Formula	Theory	Remark	Thermochemical threshold Eth(0 K) [eV]
gas-phase dissociative ionization e⁻ + SnCl3(OMe) → SnCl2(OMe) + Cl⁺ + 2 e⁻	B2GP-PLYP-D3(BJ)//ωB97X-D3(BJ)	not checked against measurements	16.42
gas-phase dissociative electron attachment e⁻ + MoOCl(NMe2) → MoOCl + NMe2⁻	ωB97M-V//ωB97X-D3(BJ)	not checked against measurements; a ground state's spin is unsure	2.84
gas-phase dissociative electron attachment e⁻ + Zr(NEtMe)2 → Zr(NEtMe)⁻ + NEtMe	PBE0-D3(BJ)//ωB97X-D3(BJ)	not checked against measurements; a ground state's spin is unsure	3.32
gas-phase dissociative electron attachment e⁻ + GeMe3(CF3) → GeMe3 + CF3⁻	B2GP-PLYP-D3(BJ)//ωB97X-D3(BJ)	not checked against measurements	1.86